Relaxed structures from a DFT study of these cases:
- tris(methylcyclopentadienyl)yttrium adsorbed on bare W(110)
- the reaction Y(MeCp)3 → C18H20Y* + H* (by C-H scission; Y(MeCp)3 = tris(methylcyclopentadienyl)yttrium) on bare W(110)

They can include metastable forms and reference structures, such as a clean host or a free molecule. Learned potentials proposed many of the starting structures, and made any amorphous part.

A slab (C18H21W64Y), relaxed in r2SCAN+rVV10 with the first 32 atoms held:
104
Lattice="10.9511 0 0 -3.6504 10.3248 0 0 0 30" pbc="T T F"
W 0.913 1.291 6
W 3.65 1.291 6
W 6.388 1.291 6
W 9.126 1.291 6
W 0 3.872 6
W 2.738 3.872 6
W 5.476 3.872 6
W 8.213 3.872 6
W -0.913 6.453 6
W 1.825 6.453 6
W 4.563 6.453 6
W 7.301 6.453 6
W -1.825 9.034 6
W 0.913 9.034 6
W 3.65 9.034 6
W 6.388 9.034 6
W 0 0 8.235
W 2.738 0 8.235
W 5.476 0 8.235
W 8.213 0 8.235
W -0.913 2.581 8.235
W 1.825 2.581 8.235
W 4.563 2.581 8.235
W 7.301 2.581 8.235
W -1.825 5.162 8.235
W 0.913 5.162 8.235
W 3.65 5.162 8.235
W 6.388 5.162 8.235
W -2.738 7.744 8.235
W 0 7.744 8.235
W 2.738 7.744 8.235
W 5.476 7.744 8.235
W 0.917 1.291 10.473
W 3.66 1.278 10.472
W 6.404 1.293 10.471
W 9.128 1.298 10.458
W -0.009 3.865 10.462
W 2.734 3.873 10.475
W 5.461 3.884 10.467
W 8.21 3.877 10.473
W 1.838 6.446 10.48
W -0.917 6.455 10.478
W 4.539 6.469 10.496
W 7.296 6.451 10.469
W -1.827 9.035 10.468
W 0.927 9.018 10.495
W 3.639 9.036 10.475
W 6.375 9.044 10.484
W 0.016 0.009 12.636
W -0.908 2.597 12.608
W 1.816 2.582 12.64
W 4.564 2.551 12.581
W 7.304 2.615 12.612
W 0.889 5.128 12.607
W 6.401 5.183 12.603
W -0.026 7.713 12.641
W 5.515 7.739 12.638
W 8.2 7.761 12.629
W -0.934 10.304 12.628
W 5.457 0.019 12.719
W 8.234 0.02 12.729
W -1.817 5.179 12.656
W 3.607 5.146 12.77
W 2.714 7.727 12.826
H 4.63 4.328 14.366
C 4.387 8.651 14.518
H 5.225 7.998 14.837
C 2.248 9.536 14.826
C 6.861 0.312 14.914
C 2.979 8.228 14.91
C 4.547 10.089 14.864
H 7.161 2.447 15.241
C 3.901 4.645 15.191
H 1.286 9.631 15.316
H 2.592 2.833 15.412
H -1.632 5.925 15.414
H 9.008 0.144 15.473
Y 1.703 5.968 15.528
C 6.569 1.602 15.623
H 5.515 1.875 15.566
H -0.672 8.407 15.587
C 3.035 3.715 15.859
H 2.987 7.798 15.935
H 5.034 6.379 16.017
C -0.89 6.261 16.126
C 4.305 5.598 16.175
C -0.364 7.573 16.208
H 6.841 1.493 16.681
C 2.862 4.151 17.176
C -0.316 5.492 17.156
C 0.514 7.633 17.326
H -0.522 4.451 17.363
C 3.652 5.322 17.383
H 2.173 9.043 17.553
H 0.572 9.75 17.67
H 2.241 3.679 17.926
C 0.539 6.343 17.9
C 1.155 8.859 17.909
H 3.637 7.114 18.594
C 3.855 6.046 18.676
H 1.085 6.07 18.791
H 4.892 5.953 19.006
H 1.203 8.777 18.996
H 3.221 5.637 19.463

A slab (C18H21W64Y), relaxed in r2SCAN+rVV10 with the first 32 atoms held:
104
Lattice="10.9511 0 0 -3.6504 10.3248 0 0 0 30" pbc="T T F"
W 0.913 1.291 6
W 3.65 1.291 6
W 6.388 1.291 6
W 9.126 1.291 6
W 0 3.872 6
W 2.738 3.872 6
W 5.476 3.872 6
W 8.213 3.872 6
W -0.913 6.453 6
W 1.825 6.453 6
W 4.563 6.453 6
W 7.301 6.453 6
W -1.825 9.034 6
W 0.913 9.034 6
W 3.65 9.034 6
W 6.388 9.034 6
W 0 0 8.235
W 2.738 0 8.235
W 5.476 0 8.235
W 8.213 0 8.235
W -0.913 2.581 8.235
W 1.825 2.581 8.235
W 4.563 2.581 8.235
W 7.301 2.581 8.235
W -1.825 5.162 8.235
W 0.913 5.162 8.235
W 3.65 5.162 8.235
W 6.388 5.162 8.235
W -2.738 7.744 8.235
W 0 7.744 8.235
W 2.738 7.744 8.235
W 5.476 7.744 8.235
W 0.909 1.282 10.463
W 3.643 1.293 10.482
W 6.38 1.297 10.48
W 9.125 1.291 10.48
W 0.012 3.862 10.48
W 2.746 3.862 10.473
W 5.467 3.881 10.486
W 8.22 3.869 10.465
W 1.841 6.442 10.481
W 7.304 6.449 10.483
W -0.912 6.452 10.467
W 4.567 6.457 10.466
W -1.821 9.033 10.483
W 0.917 9.03 10.464
W 3.65 9.036 10.479
W 6.388 9.033 10.488
W 7.316 2.585 12.638
W 10.025 2.573 12.629
W -1.814 5.15 12.64
W 0.881 5.199 12.624
W 6.426 5.177 12.611
W 0.016 7.74 12.638
W 5.478 7.744 12.636
W 2.745 7.766 12.624
W -0.915 10.29 12.61
W 1.827 10.311 12.638
W 7.297 10.32 12.638
W 1.815 2.555 12.742
W 4.583 2.57 12.712
W -2.734 7.742 12.651
W 4.568 10.32 12.657
W 3.653 5.175 12.781
C 2.023 4.474 14.567
C 3.352 2.54 14.735
C 4.237 3.756 14.745
C 1.942 2.994 14.847
H 1.156 5.102 14.84
C 3.408 4.985 14.906
H 3.659 1.616 15.207
H 5.221 3.733 15.194
H 1.178 2.501 15.451
H 3.161 6.997 15.634
H 0.749 7.051 15.563
H 4.808 6.368 15.741
C 3.754 6.107 15.854
H -0.595 4.47 16.025
C 0.554 7.135 16.638
H 5.359 2.152 16.684
H -0.436 7.593 16.725
C -0.062 4.626 16.956
H 3.631 5.935 16.96
H 1.281 7.834 17.055
Y 2.538 3.927 17.175
C 0.579 5.822 17.351
C 4.774 2.466 17.535
H 3.341 0.781 17.793
H -0.357 2.68 18.007
C 0.061 3.678 18.004
C 3.715 1.742 18.121
H 5.706 4.41 18.09
C 4.954 3.653 18.275
C 1.116 5.597 18.648
C 0.764 4.294 19.062
H 1.635 6.337 19.243
C 3.273 2.467 19.255
C 4.033 3.655 19.358
H 2.501 2.15 19.939
H 0.988 3.851 20.018
H 4.25 5.66 20.113
C 3.981 4.661 20.463
H 2.991 4.719 20.917
H 4.687 4.398 21.256

A slab (C18H21W64Y), relaxed in r2SCAN+rVV10 with the first 32 atoms held:
104
Lattice="10.9511 0 0 -3.6504 10.3248 0 0 0 30" pbc="T T F"
W 0.913 1.291 6
W 3.65 1.291 6
W 6.388 1.291 6
W 9.126 1.291 6
W 0 3.872 6
W 2.738 3.872 6
W 5.476 3.872 6
W 8.213 3.872 6
W -0.913 6.453 6
W 1.825 6.453 6
W 4.563 6.453 6
W 7.301 6.453 6
W -1.825 9.034 6
W 0.913 9.034 6
W 3.65 9.034 6
W 6.388 9.034 6
W 0 0 8.235
W 2.738 0 8.235
W 5.476 0 8.235
W 8.213 0 8.235
W -0.913 2.581 8.235
W 1.825 2.581 8.235
W 4.563 2.581 8.235
W 7.301 2.581 8.235
W -1.825 5.162 8.235
W 0.913 5.162 8.235
W 3.65 5.162 8.235
W 6.388 5.162 8.235
W -2.738 7.744 8.235
W 0 7.744 8.235
W 2.738 7.744 8.235
W 5.476 7.744 8.235
W 0.898 1.297 10.482
W 3.649 1.296 10.461
W 6.38 1.299 10.475
W 9.117 1.281 10.459
W -0.006 3.886 10.477
W 2.711 3.876 10.469
W 5.473 3.877 10.458
W 8.218 3.862 10.484
W -0.895 6.443 10.495
W 7.311 6.445 10.48
W 1.831 6.456 10.476
W 4.556 6.471 10.476
W -1.824 9.037 10.46
W 0.923 9.027 10.488
W 3.653 9.036 10.483
W 6.395 9.033 10.471
W 2.725 0.004 12.63
W 5.458 0.041 12.615
W 8.219 0.008 12.608
W 1.847 2.546 12.624
W 4.547 2.619 12.642
W 7.264 2.579 12.603
W 3.673 5.184 12.591
W 6.38 5.167 12.643
W -2.736 7.755 12.639
W -0.013 7.767 12.601
W 7.3 10.298 12.623
W 9.117 5.17 12.73
W 5.484 7.739 12.65
W 10.019 2.549 12.753
W 0.942 5.187 12.835
W 2.768 7.757 12.783
H 2.553 8.95 14.397
C 0.637 3.238 14.537
C -0.759 5.096 14.779
H 1.492 2.614 14.852
C -0.708 2.709 14.865
C 9.364 3.872 14.857
C 0.685 4.703 14.913
C 2.622 8.126 15.194
H -1.095 5.985 15.305
H 7.53 2.916 15.449
H 10.074 1.873 15.534
H 5.51 3.378 15.526
H 7.458 4.688 15.498
Y 3.098 5.617 15.599
H 0.471 7.695 15.604
C 8.102 3.823 15.668
H 3.176 2.18 15.826
H 4.752 8.425 15.807
H 1.006 4.866 15.965
C 1.492 7.723 15.966
C 3.748 8.123 16.081
C 4.774 3.64 16.269
C 3.511 3.031 16.403
H 8.361 3.79 16.736
H 0.846 2.805 17.299
C 4.884 4.645 17.257
C 1.912 7.405 17.265
C 3.316 7.665 17.328
H 5.735 5.29 17.424
C 2.825 3.638 17.485
C 3.684 4.632 18.01
C 1.519 3.194 18.065
H 0.14 6.483 18.053
H 3.936 7.535 18.203
C 1.024 7.02 18.403
H 1.008 4.006 18.585
H 1.676 2.392 18.793
H 3.467 5.25 18.868
H 0.673 7.912 18.931
H 1.537 6.392 19.132

A slab (C18H21W64Y), relaxed in r2SCAN+rVV10 with the first 32 atoms held:
104
Lattice="10.9511 0 0 -3.6504 10.3248 0 0 0 30" pbc="T T F"
W 0.913 1.291 6
W 3.65 1.291 6
W 6.388 1.291 6
W 9.126 1.291 6
W 0 3.872 6
W 2.738 3.872 6
W 5.476 3.872 6
W 8.213 3.872 6
W -0.913 6.453 6
W 1.825 6.453 6
W 4.563 6.453 6
W 7.301 6.453 6
W -1.825 9.034 6
W 0.913 9.034 6
W 3.65 9.034 6
W 6.388 9.034 6
W 0 0 8.235
W 2.738 0 8.235
W 5.476 0 8.235
W 8.213 0 8.235
W -0.913 2.581 8.235
W 1.825 2.581 8.235
W 4.563 2.581 8.235
W 7.301 2.581 8.235
W -1.825 5.162 8.235
W 0.913 5.162 8.235
W 3.65 5.162 8.235
W 6.388 5.162 8.235
W -2.738 7.744 8.235
W 0 7.744 8.235
W 2.738 7.744 8.235
W 5.476 7.744 8.235
W 4.579 6.465 10.45
W 0.898 1.284 10.466
W 3.642 1.279 10.458
W 6.373 1.303 10.486
W 9.123 1.292 10.478
W 2.746 3.85 10.482
W 0.002 3.869 10.48
W 5.463 3.88 10.503
W 8.217 3.87 10.483
W -0.905 6.447 10.48
W 1.836 6.438 10.482
W 7.313 6.447 10.485
W -1.825 9.025 10.483
W 0.917 9.031 10.466
W 3.647 9.039 10.469
W 6.393 9.036 10.485
W 0.01 0.008 12.643
W 8.216 0.007 12.647
W -0.902 2.577 12.644
W 7.332 2.564 12.644
W 0.021 7.722 12.647
W 2.74 7.779 12.624
W 5.495 7.774 12.604
W -0.903 10.284 12.611
W 1.816 10.318 12.639
W 1.836 2.56 12.654
W -1.809 5.153 12.655
W 0.913 5.162 12.662
W 6.416 5.159 12.659
W 3.679 5.258 12.715
W -2.733 7.733 12.655
W 4.559 2.509 12.793
C 2.432 4.357 14.502
C 2.993 2.92 14.602
C 4.783 4.506 14.622
C 3.539 5.321 14.845
C 4.478 3.044 14.861
H 1.45 4.583 14.943
H 5.753 4.892 14.96
H 2.469 2.163 15.185
H 2.452 7.086 15.384
H 4.997 2.423 15.595
H 4.212 7.22 15.604
C 3.357 6.548 15.696
H 0.617 3.033 16.273
H 0.226 5.808 16.359
H 6.946 3.475 16.69
H 6.424 6.109 16.66
H 3.204 6.396 16.798
Y 3.731 4.15 17.128
C 1.157 3.27 17.181
C 6.372 4.018 17.429
C 6.09 5.4 17.408
C 0.339 5.718 17.443
H 2.111 1.323 17.702
C 1.143 4.519 17.839
H 0.779 6.646 17.815
C 1.938 2.365 17.939
H -0.672 5.65 17.854
H 4.88 7.785 18.131
C 5.785 3.475 18.597
C 5.34 5.729 18.567
H 5.837 2.443 18.915
C 1.926 4.379 19.015
C 4.923 7.105 18.983
C 2.397 3.046 19.086
C 5.165 4.535 19.301
H 3.945 7.108 19.471
H 5.638 7.526 19.695
H 2.09 5.153 19.753
H 3.005 2.625 19.872
H 4.646 4.453 20.244

A slab (C18H21W64Y), relaxed in r2SCAN+rVV10 with the first 32 atoms held:
104
Lattice="10.9511 0 0 -3.6504 10.3248 0 0 0 30" pbc="T T F"
W 0.913 1.291 6
W 3.65 1.291 6
W 6.388 1.291 6
W 9.126 1.291 6
W 0 3.872 6
W 2.738 3.872 6
W 5.476 3.872 6
W 8.213 3.872 6
W -0.913 6.453 6
W 1.825 6.453 6
W 4.563 6.453 6
W 7.301 6.453 6
W -1.825 9.034 6
W 0.913 9.034 6
W 3.65 9.034 6
W 6.388 9.034 6
W 0 0 8.235
W 2.738 0 8.235
W 5.476 0 8.235
W 8.213 0 8.235
W -0.913 2.581 8.235
W 1.825 2.581 8.235
W 4.563 2.581 8.235
W 7.301 2.581 8.235
W -1.825 5.162 8.235
W 0.913 5.162 8.235
W 3.65 5.162 8.235
W 6.388 5.162 8.235
W -2.738 7.744 8.235
W 0 7.744 8.235
W 2.738 7.744 8.235
W 5.476 7.744 8.235
W 0.906 1.285 10.464
W 3.637 1.299 10.481
W 6.388 1.29 10.468
W 9.123 1.294 10.483
W 0.005 3.866 10.483
W 2.726 3.876 10.473
W 5.462 3.882 10.481
W 8.209 3.874 10.464
W -0.904 6.447 10.479
W 1.836 6.45 10.485
W 4.566 6.458 10.465
W 7.303 6.454 10.478
W -1.825 9.034 10.48
W 0.908 9.039 10.464
W 3.646 9.037 10.483
W 6.387 9.033 10.488
W 5.462 0.006 12.642
W 4.614 2.561 12.626
W 7.292 2.595 12.641
W 10.008 2.57 12.611
W 6.407 5.174 12.625
W 9.112 5.159 12.638
W 5.476 7.747 12.634
W -0.002 7.76 12.638
W 2.738 7.784 12.61
W -0.915 10.312 12.629
W 7.299 10.322 12.638
W 8.211 0.005 12.653
W 1.807 2.567 12.749
W 0.894 5.18 12.714
W 8.208 7.749 12.656
W 3.659 5.168 12.768
C 3.538 3.4 14.547
C 1.282 4.028 14.742
C 2.141 5.261 14.743
H 4.419 2.785 14.813
C 2.171 2.842 14.852
C 3.577 4.879 14.889
H 0.312 4.018 15.22
H 1.797 6.182 15.193
H 1.963 1.97 15.472
H 5.568 5.252 15.62
H 4.493 6.659 15.643
C 4.543 5.581 15.812
H 4.064 0.789 16.257
H 5.98 2.665 16.305
H 0.183 5.761 16.723
H 4.396 5.479 16.923
H 2.242 7.642 16.885
C 4.261 1.472 17.074
C 5.263 2.466 17.094
Y 2.913 3.764 17.154
C 0.74 5.351 17.554
H -0.28 3.401 17.915
C 2.319 7.374 17.942
H 6.64 4.707 17.984
C 0.491 4.11 18.187
C 1.807 5.995 18.218
H 3.362 7.49 18.243
C 3.58 1.521 18.313
C 5.22 3.131 18.347
H 1.739 8.117 18.497
H 2.767 0.876 18.619
C 6.175 4.182 18.82
C 4.183 2.533 19.098
C 1.391 3.99 19.268
C 2.215 5.139 19.276
H 6.981 3.734 19.407
H 5.687 4.922 19.458
H 1.445 3.161 19.958
H 2.998 5.358 19.99
H 3.907 2.806 20.106

A slab (C18H21W64Y), relaxed in r2SCAN+rVV10 with the first 32 atoms held:
104
Lattice="10.9511 0 0 -3.6504 10.3248 0 0 0 30" pbc="T T F"
W 0.913 1.291 6
W 3.65 1.291 6
W 6.388 1.291 6
W 9.126 1.291 6
W 0 3.872 6
W 2.738 3.872 6
W 5.476 3.872 6
W 8.213 3.872 6
W -0.913 6.453 6
W 1.825 6.453 6
W 4.563 6.453 6
W 7.301 6.453 6
W -1.825 9.034 6
W 0.913 9.034 6
W 3.65 9.034 6
W 6.388 9.034 6
W 0 0 8.235
W 2.738 0 8.235
W 5.476 0 8.235
W 8.213 0 8.235
W -0.913 2.581 8.235
W 1.825 2.581 8.235
W 4.563 2.581 8.235
W 7.301 2.581 8.235
W -1.825 5.162 8.235
W 0.913 5.162 8.235
W 3.65 5.162 8.235
W 6.388 5.162 8.235
W -2.738 7.744 8.235
W 0 7.744 8.235
W 2.738 7.744 8.235
W 5.476 7.744 8.235
W 0.013 3.883 10.449
W 3.643 9.015 10.443
W 0.902 1.301 10.473
W 3.651 1.291 10.468
W 6.382 1.3 10.5
W 9.109 1.301 10.473
W 2.755 3.867 10.489
W 5.501 3.855 10.512
W 8.204 3.874 10.502
W 4.572 6.439 10.485
W -0.91 6.455 10.471
W 1.824 6.453 10.468
W 7.301 6.453 10.466
W -1.825 9.036 10.475
W 0.912 9.032 10.471
W 6.379 9.042 10.467
W 1.78 2.581 12.615
W -1.815 5.203 12.611
W 0.913 5.164 12.628
W 3.634 5.176 12.621
W 0.016 7.734 12.645
W 2.733 7.741 12.624
W -2.721 7.765 12.609
W 5.462 7.783 12.605
W -3.638 10.32 12.62
W -0.921 10.306 12.615
W 1.797 10.309 12.612
W 4.548 10.317 12.645
W 10.029 2.598 12.655
W 4.556 2.551 12.783
W 7.322 2.572 12.818
W 6.419 5.186 12.763
H 3.211 1.932 14.188
H 6.524 6.679 14.235
H 8.819 0.12 14.473
H 9.992 2.141 14.539
C 8.105 1.032 14.7
C 8.833 2.319 14.674
C 3.747 2.407 15.113
C 6.349 6.075 15.191
H 2.653 4.318 15.526
H 4.755 0.528 15.724
Y 5.879 3.623 15.707
H 8.494 5.79 15.682
H 4.19 6.35 15.692
H 2.655 9.449 15.744
C 3.218 3.478 15.91
C 7.499 0.893 15.991
C 4.341 1.478 16.019
C 8.591 2.933 15.956
C 7.469 5.802 16.027
C 5.192 6.12 16.027
H 9.099 3.815 16.309
C 3.27 9.948 16.502
C 7.81 2.054 16.732
H 4.075 9.242 16.743
C 3.545 3.243 17.25
C 4.275 2.019 17.307
C 7.012 5.587 17.334
C 5.602 5.788 17.325
H 2.675 10.096 17.404
H 7.546 2.207 17.776
H 2.788 5.041 18.148
H 4.645 1.557 18.214
H 4.97 5.728 18.197
H 8.73 4.722 18.31
C 3.06 4.022 18.427
C 7.842 5.31 18.546
H 2.165 3.547 18.841
H 8.187 6.244 18.999
H 3.801 4.064 19.228
H 7.272 4.772 19.307

A slab (C18H21W64Y), relaxed in r2SCAN+rVV10 with the first 32 atoms held:
104
Lattice="10.9511 0 0 -3.6504 10.3248 0 0 0 30" pbc="T T F"
W 0.913 1.291 6
W 3.65 1.291 6
W 6.388 1.291 6
W 9.126 1.291 6
W 0 3.872 6
W 2.738 3.872 6
W 5.476 3.872 6
W 8.213 3.872 6
W -0.913 6.453 6
W 1.825 6.453 6
W 4.563 6.453 6
W 7.301 6.453 6
W -1.825 9.034 6
W 0.913 9.034 6
W 3.65 9.034 6
W 6.388 9.034 6
W 0 0 8.235
W 2.738 0 8.235
W 5.476 0 8.235
W 8.213 0 8.235
W -0.913 2.581 8.235
W 1.825 2.581 8.235
W 4.563 2.581 8.235
W 7.301 2.581 8.235
W -1.825 5.162 8.235
W 0.913 5.162 8.235
W 3.65 5.162 8.235
W 6.388 5.162 8.235
W -2.738 7.744 8.235
W 0 7.744 8.235
W 2.738 7.744 8.235
W 5.476 7.744 8.235
W 0.923 1.279 10.479
W 3.64 1.292 10.476
W 6.403 1.277 10.483
W 9.133 1.292 10.462
W 0.01 3.858 10.481
W 2.733 3.869 10.491
W 5.479 3.867 10.457
W 8.212 3.874 10.464
W -0.904 6.448 10.474
W 1.818 6.458 10.465
W 4.542 6.462 10.494
W 7.294 6.458 10.474
W -1.818 9.032 10.461
W 0.936 9.026 10.484
W 3.659 9.023 10.472
W 6.385 9.044 10.482
W 0.045 0.003 12.611
W 2.75 0.003 12.621
W 5.444 0.018 12.638
W 4.601 2.564 12.637
W 7.319 2.584 12.622
W 10.026 2.556 12.598
W 6.416 5.141 12.643
W 9.124 5.144 12.644
W 3.67 5.164 12.595
W -2.733 7.73 12.617
W -0.013 7.709 12.634
W 0.893 5.12 12.67
W 5.5 7.755 12.727
W 8.221 0.02 12.774
W 1.819 2.623 12.762
W 2.709 7.716 12.839
H 4.974 4.267 13.68
C 2.973 9.535 14.547
C 1.466 4.004 14.608
C 4.48 7.76 14.776
C 5.241 9.036 14.753
C 3.022 8.065 14.933
H 2.089 10.109 14.89
C 4.299 10.171 14.858
H 3.594 4.592 15.124
H 6.214 9.118 15.227
H -0.621 3.509 15.286
H 4.878 6.893 15.292
C 2.58 4.396 15.457
Y 0.885 6.426 15.505
H -2.125 7.829 15.462
C 0.388 3.798 15.559
H -0.162 9.63 15.738
H 7.364 1.674 15.809
C 8.09 0.867 15.949
H 9.089 1.308 15.929
H 2.656 7.876 15.962
C -1.315 7.775 16.176
C -0.272 8.722 16.318
C 2.198 4.455 16.802
H 7.93 0.424 16.942
C 0.822 4.073 16.855
C -1.128 6.766 17.143
H -1.757 5.899 17.286
H 2.104 9.806 17.291
C 0.55 8.321 17.4
H 3.991 5.268 17.656
H 0.23 3.996 17.757
C 0.025 7.102 17.897
C 3.088 4.741 17.968
C 1.664 9.113 18.009
H 3.402 3.81 18.449
H 2.461 8.475 18.399
H 2.586 5.343 18.729
H 0.418 6.549 18.74
H 1.292 9.71 18.848

A slab (C18H21W64Y), relaxed in r2SCAN+rVV10 with the first 32 atoms held:
104
Lattice="10.9511 0 0 -3.6504 10.3248 0 0 0 30" pbc="T T F"
W 0.913 1.291 6
W 3.65 1.291 6
W 6.388 1.291 6
W 9.126 1.291 6
W 0 3.872 6
W 2.738 3.872 6
W 5.476 3.872 6
W 8.213 3.872 6
W -0.913 6.453 6
W 1.825 6.453 6
W 4.563 6.453 6
W 7.301 6.453 6
W -1.825 9.034 6
W 0.913 9.034 6
W 3.65 9.034 6
W 6.388 9.034 6
W 0 0 8.235
W 2.738 0 8.235
W 5.476 0 8.235
W 8.213 0 8.235
W -0.913 2.581 8.235
W 1.825 2.581 8.235
W 4.563 2.581 8.235
W 7.301 2.581 8.235
W -1.825 5.162 8.235
W 0.913 5.162 8.235
W 3.65 5.162 8.235
W 6.388 5.162 8.235
W -2.738 7.744 8.235
W 0 7.744 8.235
W 2.738 7.744 8.235
W 5.476 7.744 8.235
W 0.917 1.291 10.474
W 3.659 1.278 10.471
W 6.404 1.293 10.47
W 9.128 1.297 10.458
W -0.009 3.865 10.462
W 2.733 3.873 10.475
W 5.46 3.884 10.467
W 8.21 3.877 10.473
W 1.838 6.447 10.481
W -0.917 6.456 10.478
W 4.538 6.47 10.496
W 7.296 6.451 10.469
W -1.827 9.035 10.468
W 0.927 9.017 10.495
W 3.639 9.036 10.474
W 6.375 9.044 10.484
W 0.017 0.009 12.636
W -0.908 2.596 12.608
W 1.815 2.581 12.641
W 4.564 2.551 12.58
W 7.304 2.615 12.611
W 0.888 5.128 12.607
W 6.4 5.182 12.603
W -0.026 7.713 12.641
W 5.513 7.738 12.638
W 8.2 7.761 12.629
W -0.934 10.305 12.628
W 5.459 0.018 12.717
W 8.235 0.021 12.729
W -1.818 5.179 12.655
W 3.606 5.144 12.771
W 2.715 7.726 12.831
H 4.624 4.308 14.357
C 4.39 8.645 14.52
H 5.23 7.996 14.841
C 2.248 9.523 14.817
C 6.857 0.305 14.899
C 2.984 8.218 14.914
C 4.546 10.085 14.86
C 3.896 4.63 15.184
H 7.16 2.435 15.253
H 1.285 9.615 15.304
H 2.586 2.819 15.41
H -1.624 5.883 15.425
H 8.998 0.141 15.48
H 5.507 1.867 15.55
Y 1.706 5.961 15.529
C 6.559 1.589 15.618
H -0.694 8.381 15.567
C 3.03 3.701 15.855
H 2.989 7.795 15.942
H 5.034 6.361 16.004
C -0.886 6.237 16.131
C 4.305 5.581 16.166
C -0.376 7.557 16.197
H 6.814 1.466 16.68
C 2.863 4.137 17.173
C -0.301 5.489 17.17
C 0.504 7.641 17.311
H -0.492 4.448 17.39
C 3.656 5.306 17.377
H 0.593 9.774 17.546
H 2.178 9.019 17.609
H 2.245 3.665 17.925
C 0.549 6.358 17.9
C 1.126 8.883 17.881
H 3.666 7.1 18.586
C 3.866 6.028 18.67
H 1.101 6.102 18.792
H 4.902 5.919 19.002
H 1.078 8.86 18.972
H 3.225 5.63 19.455
